[r2SCAN+rVV10] KYZnSe3 (Cmcm): energy above hull (E_hull) = 19 meV atom⁻¹, E_coh = 4.14 eV per atom, theoretical density = 4.45 g cm⁻³
[r2SCAN shifted to the HSE06 gap] PbCs (I4_1/acd): refractive index n (λ → ∞) = 3.30, high-frequency relative permittivity = 10.9, 589 nm refractive index = 3.85, Δn (long-wavelength limit) = 0.018, birefringence Δn at 589 nm = 0.154, direct-transition absorption onset at α = 1 × 10⁴ cm⁻¹ = 1.03 eV
[DFT (r2SCAN)] HfPd9Sn2 (P4/mmm): imaginary part of the interband dielectric function at 3 eV = 14, imaginary part of the interband dielectric function at 5 eV = 7.0
[DFT (r2SCAN)] Sc3Ge2 (P4/mbm): reflectance (λ = 450 nm) = 44 %, reflectance (λ = 550 nm) = 49 %, reflectance (λ = 633 nm) = 48 %, reflectance (λ = 650 nm) = 48 %
[DFT (r2SCAN)] CoFe (Cmmm): 3d-projected electron count per Fe site in the occupied bands = 6.7, Fe 3d-band center vs. EF (occupied states) = -3.12 eV, 3d-projected electron count per Co site in the occupied bands = 7.7, Co 3d-band center vs. EF (occupied states) = -3.09 eV
[DFT (r2SCAN)] Au3HfSc2 (Cmmm): bandwidth of hyperbolic dispersion = 0.00 eV, absorptive part ε2 of the interband dielectric function averaged from 800 to 2500 nm = 23
[DFT (r2SCAN)] NiFe3 (I4/mmm): CIE L* = 81, CIE 1976 a* coordinate = -1, b* value = 3, chroma in the CIE L*a*b* colour space = 3
[DFT (r2SCAN)] Cu2Ca3Si4 (C2/m): ρλ along the worst axis = 51.0 ×10⁻¹⁶ Ω m²